Simulation summary

HSE gives oxygen-vacancy–sulfur complex near the interface of an amorphous Al2O3 film on amorphous InGa3Zn2O8 (0.7 Å into the a-Al2O3 from interface 1) (remark: one site in one model; a metastable level; the passivant doesn't stay bonded at the defect; includes a wider rearrangement of the stack; an unsure charge correction; its depth differs with its charge; this method missed its lab check) an E(+5/+4) − E_V, with E_V of amorphous InGa3Zn2O8 of 1.33 eV.